Calculated properties

mBEEF gives In incorporated on the Mg sublattice in MgSc3Au2 in Pmc2_1 (1 in 4) a near-Fermi-level density of states (DOS, window half-width ≈ 0.4 eV) of 0.632 states/eV per atom.